DFT-HSE06 run on sodium thallium vanadium oxide (Na₂TlVO₄) [I4̄2m] finished: calculated band gap E_g = 4.43 eV